DFT results

compound & symmetry & system & functional & remark & result \\
\hline
loss of one H atom from adsorbed CH$_3$CHCH to the surface, forming CH$_3$CCH* and H*, on Si-terminated Mo$_3$Si(110) & - & - & RPBE//rev-vdW-DF2 & - & activation energy from the adsorbed reactant 0.87 eV \\
indium gallium zinc oxide & #10 & phosphorus-for-oxygen substitution (P$_\text{O}$), Ga and Zn ordered in rows, charge 0, spin 1/2, on the O site with 2 Ga and 2 Zn at a mean 2.03 Å, about Cs symmetry, nucleus: O with 1 Ga at 1.90 Å and 3 In at 2.18 to 2.24 Å, 3.09 Å from the atom with the most spin, mean of 2 alike & r2SCAN on HSE06 geometries & this charge is never the stable one; in a test radical the isotropic part was over 25% off the all-electron value & ¹⁷O isotropic hyperfine coupling constant -12.4 MHz; anisotropic part b of the ¹⁷O hyperfine interaction (A∥ = a$_{iso}$ + 2b) -3.77 MHz \\
loss of one N atom from adsorbed HCN to the surface, forming CH* and N*, on Si-terminated NiSi$_2$(111) & - & - & r2SCAN+rVV10//rev-vdW-DF2 & not checked against measurements & reaction energy for separately adsorbed reactants and products 1.17 eV \\
the reaction CH3NC(CH2)NCH2* → CH3NC(CH2)NCH* + H* on Ru(10-11) & - & - & optB88-vdW//rev-vdW-DF2 & the same calculation in rev-vdW-DF2 missed its lab check & activation energy from the adsorbed reactant 0.56 eV \\
180° domain wall on the (21$\bar{3}$0) plane in wurtzite CdSe & - & IDB*, kink density 1 per 2.5 cells, wall displacement via kink migration, ε$_{xx}$ = ε$_{yy}$ = +3% with z along the polar axis & r²SCAN & not checked against measurements & σ$_{DW}$ 79.8 mJ/m²; Peierls energy barrier for one-step translation of the whole domain wall 45.9 mJ/m²; polarization jump across the domain wall 88.5 μC/cm² \\
monoclinic hafnium dioxide & - & arsenic interstitial migration, path: the lowest for long-range travel along one line, charge +3 & r²SCAN & not checked against measurements & diffusion energy barrier 3.32 eV; migration volume ΔV$_m$ = ∂E$_m$/∂P 4.3 Å^3; dE_m/dε for in-plane biaxial strain, (001) plane (ε > 0 in tension) -56 meV/%; dE_m/dε (uniaxial stress ∥ [100], tensile ε > 0) -6 meV/% \\
gas-phase dissociative ionization e⁻ + Hdmamp → (CH3)2NCH2C(CH3)2⁺ (rearranged) + OH + 2 e⁻ & - & parent molecule: 1-dimethylamino-2-methyl-2-propanol & ωB97M-V//ωB97X-D3(BJ) & - & 0 K thermochemical threshold energy 9.45 eV \\
aqueous-phase conversion of [MoO$_2$F$_2$(OH)(H$_2$O)]⁻ to [MoO$_3$F$_2$(H$_2$O)]²⁻ with release of H⁺ & - & - & PBE0-D3(BJ)/SMD//B3LYP-D4 with 12 explicit outer waters & the same calculation in ωB97M-V/SMD missed its lab check; the method's mean absolute error on like measurements is 2.2 log units & pKa value at 25 °C 0.9 \\
surface reaction CH$_2$CHCH$_2$(ads) + O(ads) → CH$_2$CHCH(ads) + OH(ads) on Co(0001) & - & - & harmonic transition-state theory on r2SCAN+rVV10//rev-vdW-DF2 & the same calculation in rev-vdW-DF2 missed its lab check on barriers & lg(k$_f$/s⁻¹) at 200 °C, site-normalised, unit coverages 3.2; lg(k$_f$/s⁻¹) at 300 °C, site-normalised, unit coverages 4.9; lg(k$_f$/s⁻¹) at 400 °C, site-normalised, unit coverages 6.1; lg(k$_{rev}$/s⁻¹) at 300 °C, site-normalised, unit coverages 6.5 \\
isolated neutral Ba–Bi atom pair & - & state: lowest found, energy reference: free atoms & scalar-relativistic r2SCAN & not checked against measurements & potential energy of interaction with the atoms 0.4 Å apart 9635.2 eV; potential energy of interaction with the atoms 0.45 Å apart 6797.2 eV; potential energy of interaction with the atoms 0.5 Å apart 4950.1 eV; potential energy of interaction with the atoms 0.6 Å apart 2743.4 eV; potential energy of interaction with the atoms 0.7 Å apart 1601.6 eV; potential energy of interaction with the atoms 0.8 Å apart 989.0 eV \\
L12 Pt$_3$Ag & - & - & PBEsol + Boltzmann transport & the same calculation in r2SCAN missed its lab check & intrinsic (phonon-limited) resistivity ρ at 295 K 7.57 μΩ·cm; intrinsic (phonon-limited) resistivity ρ at 373 K 9.51 μΩ·cm; intrinsic (phonon-limited) resistivity ρ at 673 K 16.6 μΩ·cm \\
reaction HI* → H* + I* on Al-terminated θ-CuAl2(001) precovered with 13.7 O per nm² & - & slab cell with a surface area of 1.46 nm² & r2SCAN+rVV10//rev-vdW-DF2 & the same calculation in rev-vdW-DF2 missed its lab check on clean surfaces' barriers; the layer has a lower arrangement that the search missed; the barrier may be far too high, as the path may not begin at the reactant's lowest pose; the saddle has no imaginary mode on a rigid slab; the surface itself rearranges; counts from the reactant's rearranged layer; the top may be too high, as its layer is in a higher form than the reactant's; may include a further rebuilding of the surface; the saddle is mainly another motion than the bond's breaking & apparent activation energy relative to the gas-phase reactant 0.97 eV \\
β-trisilicon tetranitride & - & carbon-for-nitrogen substitution (C$_\text{N}$), N site, CN = 3 (Si), d$_{avg}$ = 1.73 Å, M = 1 μB (q = 0), 0 μB (q = -1), metastable at q = -1 & DD-r2SCAN & such barriers missed their lab check, and real ones can be far lower & classical barrier to electron trapping by the defect in charge state 0, from configuration-coordinate curves 2.38 eV; Marcus barrier for electron capture in charge state 0 2.43 eV; hole capture barrier E$_b$ (classical, CCD, initial charge state q = -1) 1.71 eV; Marcus barrier for hole capture in charge state -1 1.43 eV \\
Cu$_2$O(100) with 5.6×10¹⁴ cm⁻² bridging OH (copper native oxide model) & - & reaction HfCl4 → HfCl3* + Cl* at a full inhibitor layer of butanethiol (bound by BuSH + OH* → C4H9S* + H2O; 5.6 per nm²), less one molecule per cell,, in-plane cell area 1.43 nm² & HSE06-D3(BJ)//r2SCAN+rVV10 & not checked against measurements; from a constrained structure, not a true saddle; the top may be a constrained point on the way into the layer & apparent activation energy relative to the separated reactants 0.31 eV; increase in TS energy caused by the inhibitor, relative to the uninhibited surface, each at its best site 1.59 eV \\
hafnium-doped wurtzite Al$_{0.75}$Sc$_{0.25}$N (18.8% of the cation sites) with 6.25% compensating cation vacancies & - & fully relaxed, single Al$_{24}$Sc$_{12}$Hf$_9$N$_{48}$ SQS, single domain & HSE06 & the same calculation in r2SCAN+rVV10 missed its lab check & piezoelectric charge coefficient (d33) 63.7 pm/V; piezoelectric charge coefficient (d31) -20.9 pm/V; piezoelectric charge coefficient (d15) -0.1 pm/V; d33,f piezo coefficient of a clamped thin film (c-axis direction) 27.58 pm/V \\
elementary step N$_2$H$_4$* + F* ⟶ NH$_2$NH* + HF* on F-precovered Mo(110) at 10.7 F per nm² & - & slab cell with a surface area of 1.12 nm² & rev-vdW-DF2 & the layer has a lower arrangement that the search missed; the layer rearranges into a higher form than its reference, and a lower one may exist & TS N···H distance (bond cleavage) 1.49 Å; transition-state H–F distance for the bond being formed 1.05 Å; modulus of the imaginary harmonic frequency of the transition structure on a rigid slab 155 cm-1; Bader charge on the adsorbate in the transition state (net) -0.45 e; ZPE(TS) − ZPE(reactant state) -0.12 eV \\